DFT results

## the gas-phase ion-pair formation e⁻ + GaF3(PMe3) → GaF3⁻ + PMe3⁺ + e⁻
ωB97M-V//ωB97X-D3(BJ) results
remark: not checked against measurements
thermochemical threshold energy at 0 K: 7.58 eV

## the gas-phase dissociative electron attachment e⁻ + C3H6 → CH3CCH2⁻ + H, parent molecule: propene
PBE0-D3(BJ)//ωB97X-D3(BJ) results
remark: not checked against measurements
thermochemical threshold energy at 0 K: 3.93 eV